[DD-r²SCAN] baddeleyite-type hafnium oxide, Sn-on-Hf substitution (Sn_Hf), overall spin moment 1 μB when the defect charge is -1, 0 μB when it is -2 (remark: one charge is never the lowest (negative U)): transition level above valence band (-1/-2) = 4.89 eV, transition level below conduction band (-1/-2) = 1.69 eV
[hybrid DFT (HSE06)] beta-silicon nitride, vacancy-Si pair (Va_N–Si_N), charge-state-specific ground-state geometry (remark: its two charges lie on unlike sites or axes; not checked against measurements): transition level above valence band (+1/0) = 1.85 eV, pressure coefficient of the transition level's height above the valence band (+1/0) = 8 meV/GPa, pressure coefficient of the transition level's depth below the conduction band (+1/0) = 6 meV/GPa
[DD-RSH-CAM] sinoite (disilicon dinitride oxide), P interstitial (P_i) (remark: a lower state may be missing; the host's gap may be too wide; this method missed its lab check): transition level above valence band (+3/+2) = 1.68 eV, transition level below conduction band (+3/+2) = 6.42 eV, transition level above valence band (+2/+1) = 2.63 eV, transition level below conduction band (+2/+1) = 5.48 eV, transition level above valence band (+1/0) = 3.65 eV, transition level below conduction band (+1/0) = 4.46 eV
[HSE06 on r²SCAN geometries] extra Ru atom in borophosphosilicate glass with 3 B and 2 P per 14 Si, ground-state site in each structural model, averaged over models (remark: not checked against measurements; the glass is a bond-switching model; inside a band): transition level above valence band (+3/+2) = -0.22 eV